First-principles data

## Sr2CaIn3Bi6 [C2/m], [001], [010] shear strain component = +3%
r2SCAN results
remark: without LO-TO splitting
highest optical phonon frequency at Γ: 153 cm^-1

## K3LuBrCl5 [P1]
HISS results
Debye temperature from elastic constants: 162.2 K

## InAl4Sb5 [Imm2], +1.5% (001) biaxial strain
r2SCAN results
calculated bandgap: 1.27 eV

## Zr6Al2GaC3 [C2/m]
PET-OMAD-S (machine-learned potential) results
E_f: -0.74 eV per atom

## NaDyS2 [R-3m], -2% (11-20) biaxial strain
MACE-MPA-0 (machine-learned potential) results
volume: 22.5 Å3/atom

## MgTiF6 [C2/m]
PBEsol results
remark: doubtful
effective mass of electrons: 5.86 m₀

## BaIn4GeSi2 [P4/mmm]
PBEsol results
elastic constant C33: 72.01 GPa
elastic constant C44: 3.36 GPa
νH: 0.422

## Zn3STe2 [P63mc]
PBEsol results
bulk modulus B: 56 GPa

## Nb3V2Ge [Cmmm]
HSE06 results
near-Fermi-level density of states (DOS, window half-width ≈ 0.4 eV): 0.716 states/eV per atom
maximum zone-centre vibrational frequency of the computational cell: 283.9 cm^-1
excess enthalpy over a mechanical mixture of Cmmm V5Ge and Cmmm Nb5Ge: 38.42 meV/atom

## BaGa4Zn3 [P4/mmm]
vdW-DF-C09 results
near-Fermi-level density of states (DOS, window half-width ≈ 0.2 eV): 0.394 states/eV per atom

## fluorite-type CoSi2, [110], [001] shear strain component = +6.75%
r2SCAN+rVV10 results
near-Fermi-level density of states (DOS, window half-width ≈ 0.2 eV): 0.333 states/eV per atom
mean Fermi velocity ⟨vF⟩: 7.481 10⁵ m/s
E_strained − E_unstrained: 18.08 meV/atom
shear stress τ: 6.757 GPa

## EuMgZnAl [F-43m], pressure: 1.5 GPa
PBEsol results
magnetization M: 1.72 μB per atom

## LiZnP [P63mc]
PBEsol results
effective mass of electrons: 0.21 m₀

## WMoSi4 [P4/mmm]
WC results
near-Fermi-level density of states (DOS, window half-width ≈ 0.2 eV): 0.087 states/eV per atom

## InBSb2 [P-4m2]
TM results
volume: 25.1 Å3/atom

## BaPt2As [I-42d], -3% uniaxial strain along [110]
PET-OMat-S (machine-learned potential) results
remark: without LO-TO splitting
highest optical phonon frequency at Γ: 303 cm^-1

## CoMnO3 [R3], in the unit cell of CoNbO3
HSE06 results
magnetization M: 0.60 μB per atom
lab value: unstrained CoMnO3 (ilmenite, R-3): saturation moment per atom = 0.144 μB (extrapolated to 0 K and infinite field)

## Pb4SnSe2Te3 [R3m]
PBEsol results
modulus of rigidity (Hill average): 28.96 GPa
E_Hill: 72.48 GPa
elastic constant C11: 85.83 GPa
elastic constant C12: 22.77 GPa
elastic constant C13: 37.56 GPa

## ZrAu2Zn [P4/mmm]
HSE06 results
calculated bandgap: 0.00 eV

## CaNbO3 [Imma]
HSE06 results
calculated bandgap: 0.00 eV

## HfIn2 [P4/mmm]
r2SCAN results
remark: doubtful: two programs disagree under PBEsol
bulk resistivity at room temperature: 16.9 μΩ·cm

## MgRh3B [Amm2]
TM results
E_f: -0.33 eV per atom

## SrPb2S3 [P-3m1]
PBEsol results
bulk modulus B: 58 GPa

## HfTa3CN3 [Pm-3m]
PET-OMAD-S (machine-learned potential) results
E_f: -1.21 eV per atom